DFT (r2SCAN) run on Y4Ni3Ir (space group Pmm2, no. 25) finished: bulk modulus B_0 = 88 GPa
r2SCAN+rVV10 run on Mg2GaPN4 (space group Pc, no. 7) finished: formation energy per atom = -1.06 eV per atom
r2SCAN+rVV10 run on Ba3TaSb3O (space group Pnma, no. 62), (001) slab finished: surface energy σ = 0.38 J/m2
DFT (r2SCAN) run on K2MnCr2S6 (space group C2/m, no. 12), (001) slab (remark: may be polar) finished: surface energy σ = 0.96 J/m2